DFT results

## Ga3AlBAs5 [R3m], keeping the Ga3AlBP5 lattice
HISS+SOC results
calculated band gap: 1.32 eV

## Ca2MgB2O6 [C2/m]
DD-r2SCANH results
calculated band gap: 8.23 eV

## PdNi2In [P4/mmm]
HSE03 results
remark: doubtful: it relaxed to a cell whose proportions differ from the given one's by over 8%
calculated band gap: 0.00 eV

## ordered Mg0.5Cd0.25Hg0.25S0.5Se0.5 [Pmm2], +1.5% (010) biaxial strain
HSE06 results
calculated band gap: 2.04 eV

## Cd3In3Bi3SeS2 [Cm]
HSE06 results
calculated band gap: 0.00 eV

## BeCdSe2 [Cm], at 0.5 GPa
HSE12 results
calculated band gap: 2.80 eV

## ordered AlP0.875As0.125 [F-43m], keeping the Ga8P7As lattice
vdW-DF3-opt2 results
calculated band gap: 1.39 eV

## RuPt [Pm-3m]
HSE06 results
calculated band gap: 0.00 eV

## Zr6N2O [P-31m]
r2SCAN+rVV10 results
calculated band gap: 0.00 eV

## ZrNbAl4 [P6/mmm]
SCAN results
calculated band gap: 0.00 eV

## ScCu5 [F-43m]
PBEsol results
calculated band gap: 0.00 eV

## ZrSnO4 [Cmmm], external pressure of 2 GPa
GW (G0W0@PBE) results
calculated band gap: 3.89 eV

## ordered PtSe0.25S0.75 [I-42m]
HSE06 results
calculated band gap: 1.67 eV

## SiGe [Imm2]
SCAN+rVV10 results
calculated band gap: 0.37 eV
experimental value: Si0.5Ge0.5 (alloy, amorphous): optical gap = 1.43 eV (film, hydrogenated a-Si,Ge:H, about 50 at.% Ge, magnetron sputtered, Tauc plot)

## RhNiSi4 [R-3m]
PBEsol results
calculated band gap: 0.00 eV

## YHfGe [P4/nmm]
vdW-DF3-opt2 results
calculated band gap: 0.00 eV

## VGeAs [I4mm]
PBEsol+DMFT results
calculated band gap: 0.00 eV

## PtS [P4_2/m], ε_[110] = -4.5%, uniaxial
PBEsol results
remark: doubtful: the gap is so narrow that the bands may be crossed or inverted
calculated band gap: 0.11 eV
experimental value: PtS (tetragonal, B17, P42/mmc): band gap = 0.64 eV (polycrystal, thermal gap, p-type)

## Hg3SSe2 [P3m1], ε_[11-20] = -2.4%, uniaxial
PBEsol+D3(BJ) results
calculated band gap: 0.00 eV

## ordered TaAs1.25P0.75 [P1]
LDA results
calculated band gap: 0.00 eV

## Hg4S3Se [I4/mmm], on the lattice of Cd4S3Se
HSE06 results
calculated band gap: 0.00 eV

## ordered Cd0.75Hg0.25Te [Pmm2]
HSE06 results
calculated band gap: 1.06 eV
experimental value: Cd0.75Hg0.25Te (alloy, F-43m): optical gap = 1.03 eV (film, electrodeposited, annealed at 300 C, optical absorption)

## CsAgPtF6 [P312]
HSE06 results
calculated band gap: 4.26 eV

## Ba3Au2Cu2As4 [P-3m1]
TPSS results
calculated band gap: 0.00 eV